DFT results

Q: What does GGA-PBE give for pyrochlore Zr<sub>2</sub>Lu<sub>2</sub>O<sub>7</sub> in Fd-3m?
A: The lowest zone-center optical phonon frequency (negative if imaginary) is -31.29 cm-1.

Task: estimate the GGA-PBEsol result for SiC<sub>2</sub> in P-3m1 (+1% biaxial strain in the (0001) plane, other dimensions held).
Answer: lowest zone-center optical phonon frequency (negative if imaginary) 199.4 cm-1

Task: estimate the DFT-LDA result for 1T-PtS<sub>2</sub>.
Answer: lowest zone-center optical phonon frequency (negative if imaginary) 296.7 cm-1

Q: What does r²SCAN give for InSc<sub>3</sub>N<sub>4</sub> in Pm-3m?
A: The lowest zone-center optical phonon frequency (negative if imaginary) is 166.1 cm-1.